According to r2SCAN+rVV10, La3SiTe2 (I4/mmm) has a bulk modulus B_0 of 58 GPa. At the r²SCAN level, aeschynite-type WCrYO6 shows a bulk modulus B_0 of 181 GPa. According to r²SCAN, Pd3RhCsTe2 (Amm2) has a bulk modulus B_0 of 42 GPa. At the r²SCAN level, Ti4N5 (I4/m) shows a bulk modulus B_0 of 237 GPa. At the r²SCAN level, Al2MnGe (Cmcm) shows a bulk modulus B_0 of 100 GPa. At the r²SCAN level, PdLu6Ge2Si8 (Pmm2) shows a bulk modulus B_0 of 100 GPa. According to r²SCAN, NbZr3As4 (Pm-3m) has a bulk modulus B_0 of 120 GPa. According to PBEsol, IrW (P2/m) has a bulk modulus B_0 of 349 GPa. According to r²SCAN, CsRbSn2P2 (Pmc21) has a bulk modulus B_0 of 20 GPa. According to r2SCAN+rVV10, ordered PtTe1.5S0.5 (P63mc) has a bulk modulus B_0 of 50 GPa. At the r²SCAN level, NiGe64 (R-3m) shows a bulk modulus B_0 of 71 GPa. According to r²SCAN, BeZn2P6 (Pna21) has a bulk modulus B_0 of 80 GPa. According to r²SCAN, Ga3Ni2Li2 (C2/m) has a bulk modulus B_0 of 95 GPa. According to r2SCAN+rVV10, Ge3Se2S (P3m1) has a bulk modulus B_0 of 40 GPa. According to r²SCAN, cubic perovskite AlPrO3 has a bulk modulus B_0 of 217 GPa. According to r²SCAN, InTlAgCa (P21/m) has a bulk modulus B_0 of 47 GPa. At the PBEsol level, Th2LiN3 (Immm) shows a bulk modulus B_0 of 162 GPa. At the r²SCAN level, Mo11K24O45 (P1) shows a bulk modulus B_0 of 27 GPa. According to r²SCAN, TiNiO3 (C2/m) has a bulk modulus B_0 of 142 GPa. According to r2SCAN+rVV10, PtPdAs4 (P21/c) has a bulk modulus B_0 of 143 GPa. According to r²SCAN, Cs2Mg2CoSb3O12 (P-1) has a bulk modulus B_0 of 79 GPa. At the LDA level, Mo2ZrC3 (P63/mmc) shows a bulk modulus B_0 of 335 GPa. According to r²SCAN, TaPt4 (I4/m) has a bulk modulus B_0 of 276 GPa. According to r²SCAN, Ce2ZrO6 (C2/c) has a bulk modulus B_0 of 138 GPa.